Computed values

Calculations on the complex formed by a C vacancy defect and F at the C position (v<sub>C</sub>–F<sub>C</sub>) in 4H-SiC [P6<sub>3</sub>mc, hexagonal] (4H polytype, charge 0, spin 1/2, on the quasi-cubic site of C and the quasi-cubic site of C, about C1 symmetry, nucleus: C with 4 Si at 1.86 to 1.89 Å, 4.57 Å from the atom with the most spin) with PBEsol on HSE06 geometries yield an isotropic ¹³C hyperfine coupling a of 28.4 MHz, an axial ¹³C hyperfine coupling b (A∥ = a + 2b) of 0.71 MHz and a net spin on the atom (in its Voronoi cell) of 0.012 electrons.